Computed values

[HSE06] Rh₂AgZn₃ in P4/mmm, #123, (110)-oriented surface, film 8.6 angstroms in thickness: calculated band gap = 0.00 eV
[HSE06] Nb₂Cu, (101) slab, about 8 Å thick, with lithium in place of the outermost copper: calculated band gap = 0.00 eV
[mBEEF] Ti₃Se in Cmcm, #63: calculated band gap = 0.00 eV
[r2SCAN+SOC] MgSc₂Hf in R-3m, #166, (10-10)-oriented surface, film 3.7 angstroms in thickness: calculated band gap = 0.00 eV
[HSE06@PBE] Ga₆SbAs₅ in P31m, #157: calculated band gap = 0.84 eV
[HSE06] In₃AsSSe₂ in Pmn2₁, #31: calculated band gap = 1.03 eV
[v2-sregTM] Sc₂Se, (100) slab, about 7 Å thick, with lutetium in place of the outermost scandium: calculated band gap = 0.00 eV
[PBEsol] V₂WB₆ in P6/mmm, #191, (10-10)-oriented surface, film 4.5 angstroms in thickness: calculated band gap = 0.00 eV
[r2SCAN] BeTlCl₃ in C2/m, #12, (001)-oriented surface, film 10.5 angstroms in thickness: calculated band gap = 4.67 eV
[LDA] Hf₄IrAs in P4/mcc, #124, (101)-oriented surface, film 8.4 angstroms in thickness: calculated band gap = 0.00 eV
[HSE06] Li2CaI4 in C2/m, (010) surface, 11.4 Å film: calculated band gap = 4.35 eV
[HISS] In₂Al₃N₅ in C2, #5: calculated band gap = 3.83 eV
[HSE06] RaWF₆ in R-3m, #166: calculated band gap = 1.57 eV
[HSE06] GdCuO2, (11-20) film, about 7 Å thick (on the ordered crystal's own axes), with Ga for the outermost Gd: calculated band gap = 2.99 eV
[HSE12s] Nb₄CuGaC₂ in P-6m2, #187, (11-20)-oriented surface, film 6.2 angstroms in thickness: calculated band gap = 0.00 eV
[vdW-DF-cx] MoPt₅Cu₄ in P4/mmm, #123: calculated band gap = 0.00 eV